Calculated properties

We ran DFT-r2SCAN on Ca1 Pt1 Si1 (P213) (r2SCAN structure) and found that its ballistic conductance per area (across the (001) plane) is 0.187 ×10¹⁵ S/m², its ballistic conductance per area (across the (110) plane) is 0.202 ×10¹⁵ S/m² and its ballistic conductance per area (across the (111) plane) is 0.211 ×10¹⁵ S/m².

We ran DFT-HSE06 on Ge2 Ni1 Y1 (Cmcm) (r2SCAN structure, axes a < c < b) and found that its ballistic conductance per area (across the (111) plane) is 0.541 ×10¹⁵ S/m².

When C15 CsBi2 (r2SCAN structure) is calculated with LAK (remark: without dispersion, so weakly bound layers or chains may lie too far apart), the ballistic conductance per area (across the (001) plane) is 0.489 ×10¹⁵ S/m², the ballistic conductance per area (across the (110) plane) is 0.498 ×10¹⁵ S/m² and the ballistic conductance per area (across the (111) plane) is 0.444 ×10¹⁵ S/m².

When Heusler Pd2ZrAl (Fm-3m) is calculated with DFT-PBEsol (remark: not checked against measurements; the lattice has imaginary phonons at 295 K in one or more functionals), the ballistic conductance per area (across the (001) plane) is 0.615 ×10¹⁵ S/m², the ballistic conductance per area (across the (110) plane) is 0.683 ×10¹⁵ S/m², the ballistic conductance per area (across the (111) plane) is 0.736 ×10¹⁵ S/m² and the ballistic conductance per area (mean over all planes) is 0.687 ×10¹⁵ S/m².

When Hf5 Ir3 (P63/mcm) (r2SCAN structure) is calculated with DFT-HSE06, the ballistic conductance per area (across the (0001) plane) is 0.445 ×10¹⁵ S/m², the ballistic conductance per area (across the (10-10) plane) is 0.246 ×10¹⁵ S/m², the ballistic conductance per area (across the (11-20) plane) is 0.247 ×10¹⁵ S/m² and the ballistic conductance per area (across the (10-11) plane) is 0.390 ×10¹⁵ S/m².

When AuCu3-type MgPd3 (r2SCAN structure) is calculated with r2SCAN with spin–orbit coupling, the ballistic conductance per area (across the (001) plane) is 0.853 ×10¹⁵ S/m², the ballistic conductance per area (across the (110) plane) is 0.898 ×10¹⁵ S/m² and the ballistic conductance per area (across the (111) plane) is 0.906 ×10¹⁵ S/m².

We ran DFT-HSE06 on Ge3 Mo5 (I4/mcm) (r2SCAN structure) and found that its ballistic conductance per area (across the (001) plane) is 0.460 ×10¹⁵ S/m², its ballistic conductance per area (across the (100) plane) is 0.404 ×10¹⁵ S/m², its ballistic conductance per area (across the (110) plane) is 0.377 ×10¹⁵ S/m², its ballistic conductance per area (across the (101) plane) is 0.444 ×10¹⁵ S/m² and its ballistic conductance per area (across the (111) plane) is 0.438 ×10¹⁵ S/m².

When LaNiIn4 (Cmcm) (r2SCAN structure, axes a < c < b) is calculated with r2SCAN with spin–orbit coupling, the ballistic conductance per area (across the (111) plane) is 0.420 ×10¹⁵ S/m².

We ran DFT-PBEsol on Cu2Cd Laves phase (P63/mmc) (remark: not checked against measurements) and found that its ballistic conductance per area (across the (0001) plane) is 0.717 ×10¹⁵ S/m², its ballistic conductance per area (across the (10-10) plane) is 0.817 ×10¹⁵ S/m², its ballistic conductance per area (across the (11-20) plane) is 0.845 ×10¹⁵ S/m², its ballistic conductance per area (across the (10-11) plane) is 0.805 ×10¹⁵ S/m² and its ballistic conductance per area (mean over all planes) is 0.805 ×10¹⁵ S/m².

We ran DFT-r2SCAN on CrB-type zirconium monosilicide (remark: not checked against measurements) and found that its ballistic conductance per area (across the (111) plane) is 0.313 ×10¹⁵ S/m² and its ballistic conductance per area (mean over all planes) is 0.322 ×10¹⁵ S/m².

We ran DFT-PBEsol on Ga8 Rh3 Y3 (Immm) (r2SCAN structure, axes a < b < c) and found that its ballistic conductance per area (across the (111) plane) is 0.385 ×10¹⁵ S/m².

We ran DFT-PBEsol on La2 Ni3 (Cmce) (r2SCAN structure, axes a < c < b) and found that its ballistic conductance per area (across the (111) plane) is 0.451 ×10¹⁵ S/m².

We ran DFT-HSE06 on h-zirconium ruthenium phosphide (r2SCAN structure) and found that its ballistic conductance per area (across the (0001) plane) is 0.542 ×10¹⁵ S/m², its ballistic conductance per area (across the (10-10) plane) is 0.296 ×10¹⁵ S/m², its ballistic conductance per area (across the (11-20) plane) is 0.293 ×10¹⁵ S/m² and its ballistic conductance per area (across the (10-11) plane) is 0.492 ×10¹⁵ S/m².

We ran r2SCAN with spin–orbit coupling on Al1 Ge3 Y2 (Pnma) (r2SCAN structure, axes b < a < c) and found that its ballistic conductance per area (across the (111) plane) is 0.266 ×10¹⁵ S/m².

We ran DFT-r2SCAN on In1 Pb1 Rh3 S2 (R-3m) (r2SCAN structure) and found that its ballistic conductance per area (across the (0001) plane) is 0.0959 ×10¹⁵ S/m², its ballistic conductance per area (across the (10-10) plane) is 0.184 ×10¹⁵ S/m², its ballistic conductance per area (across the (11-20) plane) is 0.183 ×10¹⁵ S/m² and its ballistic conductance per area (across the (10-11) plane) is 0.179 ×10¹⁵ S/m².

When CrB-type calcium monosilicide is calculated with LAK (remark: not checked against measurements), the ballistic conductance per area (across the (111) plane) is 0.238 ×10¹⁵ S/m² and the ballistic conductance per area (mean over all planes) is 0.211 ×10¹⁵ S/m².

When In3 Pd2 (P-3m1) (r2SCAN structure) is calculated with LAK, the ballistic conductance per area (across the (0001) plane) is 0.418 ×10¹⁵ S/m², the ballistic conductance per area (across the (10-10) plane) is 0.532 ×10¹⁵ S/m², the ballistic conductance per area (across the (11-20) plane) is 0.518 ×10¹⁵ S/m² and the ballistic conductance per area (across the (10-11) plane) is 0.509 ×10¹⁵ S/m².

When Rh1 Si3 Y2 (P63/mmc) (r2SCAN structure) is calculated with r2SCAN with spin–orbit coupling, the ballistic conductance per area (across the (0001) plane) is 0.262 ×10¹⁵ S/m², the ballistic conductance per area (across the (10-10) plane) is 0.226 ×10¹⁵ S/m², the ballistic conductance per area (across the (11-20) plane) is 0.224 ×10¹⁵ S/m² and the ballistic conductance per area (across the (10-11) plane) is 0.251 ×10¹⁵ S/m².

When P2 Rh2 Sr1 (I4/mmm) (r2SCAN structure) is calculated with DFT-PBEsol, the ballistic conductance per area (across the (001) plane) is 0.475 ×10¹⁵ S/m², the ballistic conductance per area (across the (100) plane) is 0.538 ×10¹⁵ S/m², the ballistic conductance per area (across the (110) plane) is 0.573 ×10¹⁵ S/m², the ballistic conductance per area (across the (101) plane) is 0.545 ×10¹⁵ S/m² and the ballistic conductance per area (across the (111) plane) is 0.574 ×10¹⁵ S/m².

When MnP-type platinum monosilicide (r2SCAN structure, axes b < a < c) is calculated with LAK (remark: the lattice has imaginary phonons at 295 K in one or more functionals), the ballistic conductance per area (across the (001) plane) is 0.398 ×10¹⁵ S/m², the ballistic conductance per area (across the (100) plane) is 0.459 ×10¹⁵ S/m², the ballistic conductance per area (across the (010) plane) is 0.426 ×10¹⁵ S/m², the ballistic conductance per area (across the (110) plane) is 0.436 ×10¹⁵ S/m², the ballistic conductance per area (across the (101) plane) is 0.456 ×10¹⁵ S/m² and the ballistic conductance per area (across the (011) plane) is 0.435 ×10¹⁵ S/m².

When CaAgBi (P63/mmc) (r2SCAN structure) is calculated with DFT-HSE06 (remark: without dispersion, so weakly bound layers or chains may lie too far apart; its Fermi surface is small, so slight doping could change this greatly), the ballistic conductance per area (across the (0001) plane) is 0.00247 ×10¹⁵ S/m², the ballistic conductance per area (across the (10-10) plane) is 0.00488 ×10¹⁵ S/m², the ballistic conductance per area (across the (11-20) plane) is 0.00496 ×10¹⁵ S/m² and the ballistic conductance per area (across the (10-11) plane) is 0.00450 ×10¹⁵ S/m².

When orthorhombic molybdenum hemicarbide (r2SCAN structure, axes a < c < b) is calculated with LAK, the ballistic conductance per area (across the (111) plane) is 0.723 ×10¹⁵ S/m².

When CrB-type niobium monoboride is calculated with RPBE (remark: not checked against measurements), the ballistic conductance per area (across the (111) plane) is 0.503 ×10¹⁵ S/m² and the ballistic conductance per area (mean over all planes) is 0.521 ×10¹⁵ S/m².

When C1 Ru3 Zr1 (Pm-3m) (r2SCAN structure) is calculated with LAK, the ballistic conductance per area (across the (001) plane) is 0.459 ×10¹⁵ S/m², the ballistic conductance per area (across the (110) plane) is 0.423 ×10¹⁵ S/m² and the ballistic conductance per area (across the (111) plane) is 0.433 ×10¹⁵ S/m².

When Heusler ScAg2In (r2SCAN structure) is calculated with DFT-HSE06, the ballistic conductance per area (across the (001) plane) is 0.447 ×10¹⁵ S/m², the ballistic conductance per area (across the (110) plane) is 0.456 ×10¹⁵ S/m² and the ballistic conductance per area (across the (111) plane) is 0.487 ×10¹⁵ S/m².

We ran r2SCAN with spin–orbit coupling on Au3 Rb2 (Immm) (r2SCAN structure, axes a < b < c) and found that its ballistic conductance per area (across the (111) plane) is 0.291 ×10¹⁵ S/m².

When 6R-calcium disilicide (R-3m) is calculated with DFT-r2SCAN (remark: not checked against measurements), the ballistic conductance per area (across the (0001) plane) is 0.100 ×10¹⁵ S/m², the ballistic conductance per area (across the (10-10) plane) is 0.180 ×10¹⁵ S/m², the ballistic conductance per area (across the (11-20) plane) is 0.179 ×10¹⁵ S/m², the ballistic conductance per area (across the (10-11) plane) is 0.181 ×10¹⁵ S/m² and the ballistic conductance per area (mean over all planes) is 0.165 ×10¹⁵ S/m².

When Rh3 Te2 (Cmcm) (r2SCAN structure, axes a < c < b) is calculated with DFT-HSE06, the ballistic conductance per area (across the (111) plane) is 0.566 ×10¹⁵ S/m².

When As1 In1 Pd5 (P4/mmm) (r2SCAN structure) is calculated with r2SCAN with spin–orbit coupling, the ballistic conductance per area (across the (001) plane) is 0.266 ×10¹⁵ S/m², the ballistic conductance per area (across the (100) plane) is 0.204 ×10¹⁵ S/m², the ballistic conductance per area (across the (110) plane) is 0.216 ×10¹⁵ S/m², the ballistic conductance per area (across the (101) plane) is 0.223 ×10¹⁵ S/m² and the ballistic conductance per area (across the (111) plane) is 0.220 ×10¹⁵ S/m².

When In3 La1 (Pm-3m) (r2SCAN structure) is calculated with DFT-r2SCAN, the ballistic conductance per area (across the (001) plane) is 0.605 ×10¹⁵ S/m², the ballistic conductance per area (across the (110) plane) is 0.609 ×10¹⁵ S/m² and the ballistic conductance per area (across the (111) plane) is 0.596 ×10¹⁵ S/m².

We ran LAK on Y3Ag3Ga8 (Immm) (r2SCAN structure, axes a < b < c) and found that its ballistic conductance per area (across the (111) plane) is 0.243 ×10¹⁵ S/m².

We ran DFT-PBEsol on In2 Li1 Ru1 (Fm-3m) (r2SCAN structure) and found that its ballistic conductance per area (across the (001) plane) is 0.765 ×10¹⁵ S/m², its ballistic conductance per area (across the (110) plane) is 0.751 ×10¹⁵ S/m² and its ballistic conductance per area (across the (111) plane) is 0.740 ×10¹⁵ S/m².